First-principles data

crystal  symmetry  system  method  γ_surf [J/m2]
ZnFe2As2O10H2  P21/c  (001) facet, O-terminated, with a half-occupied layer of Fe2O2 and AsO beneath  r2SCAN+U  0.6